{"formula": "cubic Ga3AlP4", "sg": "P-43m", "case": "K_Ga, an ordered alloy", "xc": "DD-RSH-CAM", "nearest-neighbour distance d_NN of K (neighbour: P), charge +1 [Å]": 2.83, "Δr(K) from the lattice site, q = +1 [Å]": 0.66, "nearest-neighbour distance d_NN of K (neighbour: P), charge 0 [Å]": 2.78, "Δr(K) from the lattice site, q = 0 [Å]": 0.72, "nearest-neighbour distance d_NN of K (neighbour: P), charge -1 [Å]": 2.71, "Δr(K) from the lattice site, q = -1 [Å]": 0.59}
{"formula": "O vacancy in the vicinity of the a-HfO2/a-La2O3 interface", "case": "2.2 Å into the amorphous HfO2 from interface 2, at a site bonded to 4 Hf", "xc": "HISS", "remark": "one site in one model; the same calculation in HSE06 missed its lab check", "defect effective U parameter centered on charge state 0 [eV]": 0.85, "defect effective U parameter centered on charge state -1 [eV]": 0.02}
{"formula": "interstitial Ag near the a-Al2O3/a-InGa3Zn2O8 interface", "case": "1.5 Å into the amorphous InGa3Zn2O8 from interface 2, bonded to 4 O at charge +3, bonded to 3 O + 1 Zn at charge +1, Fermi level at the VBM of amorphous InGa3Zn2O8, against fcc Ag", "xc": "HSE06", "remark": "one site in one model; includes a wider rearrangement of the stack; the defect moves or rebonds away from this site; not converged with the cell's size; a hybrid's energy for a metal is a doubtful reference; not checked against measurements", "formation energy (q = +3) [eV]": -2.93, "formation energy (q = +2) [eV]": -2.13}
{"formula": "Ir(hfac)(CO)2 adsorbed on Ir(211) precovered with 5.5 O per nm²", "case": "1.82 nm² cell, hfac: hexafluoroacetylacetonate", "xc": "r²SCAN+rVV10//rev-vdW-DF2", "remark": "the same calculation in rev-vdW-DF2 missed its lab check on clean surfaces; the layer rearranges into a higher form than its reference, and a lower one may exist; the search may have missed a lower arrangement of the layer", "adsorption energy (negative values indicate binding) [eV]": -2.59}
{"formula": "AlAs", "case": "Va_Al-O_As associate, charge -2, C3v symmetry", "xc": "HSE06 at r²SCAN's lattice", "average O–Al bond length (3 bonds of the defect O, 64-site supercell, single k-point) [Å]": 1.927}
{"formula": "the aqueous cleavage of the Si-Si bond of SiH-Si at a corner of a ten-atom cage cut from silicon and capped with H, as on a (111) face (a cluster model of silicon) by F⁻ with NH4⁺", "case": "3 further explicit waters, etchant at 1 mol/L, its parts already together, direct path with no adduct", "xc": "LC-ωPBE-D3(BJ)/SMD//B3LYP-D4", "remark": "this method missed its lab check; the change with temperature is unreliable; rough, as its top isn't a saddle; B3LYP-D4 and ωB97M-V disagree, so the saddle may be misplaced", "log10 of the pseudo-first-order Eyring rate constant per bond in s⁻¹ at 80 °C and 1 mol/L preassociated etchant": -9.0}
{"formula": "cubic Y2O3", "case": "Si_Y-Hf_Y associate, in its lowest form at each charge", "xc": "DD-r²SCAN", "remark": "the pair may not be bound; not checked against measurements", "relaxation volume (charge state +2, electron reservoir at the VBM) [Å3]": -19.8, "relaxation volume ΔV_rel of the +2 charge state, Fermi energy at the conduction band edge [Å3]": -10.5, "biaxial strain coefficient of the defect formation energy ((001) plane, tensile positive), lowest value over all orientations, charge state +2, Fermi energy at the valence-band edge [meV/%]": 145, "upper bound over defect orientations of the formation energy change per unit tensile biaxial strain in the (001) plane, charge +2, Fermi level at VBM [meV/%]": 218, "rate of change of the formation energy with uniaxial-stress tensile strain along [110], q = +2, Fermi energy at the valence band edge, lowest value over orientations [meV/%]": 27, "formation energy change per unit tensile strain under [110] uniaxial stress, highest value over orientations, q = +2, E_F at the valence band maximum [meV/%]": 106}
{"formula": "entrance-channel complex of the gas-phase PtF6 + SiH2Cl2 → PtHF5 + SiHCl2F exchange reaction", "case": "triplet", "xc": "PBE0-D3(BJ)//ωB97X-D3(BJ)", "remark": "not checked against measurements; strong spin-orbit coupling is left out", "enthalpy at 298 K with respect to the infinitely separated reactants [kJ/mol]": -11.8}
{"formula": "a shorted capacitor of wurtzite Al0.67Sc0.33N (0001) on Mo(110) and under Ti-ended TiN(111)", "case": "8 cation planes thick, ordered alloy with zigzag chains of the rarer cation, bcc Mo and rock-salt TiN strained to fit the film, abrupt single-domain model, polarized toward the top interface", "xc": "r²SCAN+rVV10", "remark": "not checked against measurements; the top electrode is strained by up to 5.6%", "out-of-plane polarization at the film center normalized to the bulk value [%]": 104}
{"formula": "Si–H bond-breaking reaction of the model silicon cluster Si(SiH3)3-H with OH⁻ in water", "case": "1 further explicit water, etchant at 1 mol/L, an alternative to the lowest path found, associative path", "xc": "PBE0-D3(BJ)/SMD//B3LYP-D4", "remark": "this method missed its lab check; with so few waters the barrier may be far off", "Gibbs free energy barrier at 25 °C (largest rise from the reactants or any preceding minimum) [kJ/mol]": 56.5}
{"formula": "thermal decomposition of gaseous W(C6H6)2 to solid tungsten and 2 C6H6(g)", "xc": "ωB97M(2) with measured sublimation enthalpies", "remark": "the same calculation in ωB97M-V missed its lab check", "ΔH_r at 298 K [eV]": -1.69}
{"formula": "CuAu-ordered AlAs2Ga", "case": "Br-for-As substitution, chemically ordered alloy", "xc": "r²SCAN", "net atomic charge of Br from Bader analysis, defect charge state +2 [e]": -0.78, "net atomic charge of Br from Bader analysis, defect charge state +1 [e]": -0.82, "net atomic charge of Br from Bader analysis, defect charge state 0 [e]": -0.83}
{"formula": "phosphosilicate glass with one P to eight Si (modelled as Si32P4O74)", "case": "reaction P-O + HBr → P-Br + H-O of one molecule with one P-O bond, at one 1.55 Å bond picked as typical, with the attacked P bonded to 4 O, and the leaving O to 1 P and 1 Si at an angle of 152° to the bond", "xc": "r²SCAN+rVV10", "remark": "the glass is a bond-switching model", "ΔE_ZPE (free gas + empty glass → pre-reactive complex) [eV]": 0.04, "zero-point energy correction to the reaction energy (relative to the free gas and the empty glass) [eV]": 0.15}
{"formula": "product complex of the gas-phase protolysis Ni(Me-amd)2 + HCOOH → Ni(Me-amd)(HCOO) + HMe-amd", "case": "singlet; HMe-amd: N,N'-dimethylacetamidine, Me-amd: N,N'-dimethylacetamidinate", "xc": "r²SCAN-D4//ωB97X-D3(BJ)", "remark": "not checked against measurements", "enthalpy at 298 K with respect to the infinitely separated reactants [kJ/mol]": -126.4}
{"formula": "tetragonal MgZnSe2", "sg": "P-4m2", "case": "Sb_Zn, an ordered alloy, with the pure elements as reservoirs", "xc": "r²SCAN+rVV10 with HSE06 band edges", "remark": "not checked against measurements", "defect formation energy E^f for a mid-gap Fermi level [eV]": 2.51, "energetically most favorable charge state, Fermi level halfway between VBM and CBM [e]": 1}
{"formula": "amorphous In-Zn mixed oxide with a molar In-to-Zn ratio of 2:1", "case": "O atom (bonded to 3 In and 1 Zn at 2.06 to 2.16 Å), defect-free, quenched sample 5", "xc": "HSE06 on r²SCAN geometries", "remark": "such values missed their lab check; a learned potential made the glass", "¹⁷O quadrupole coupling constant (C_Q) [MHz]": 2.05}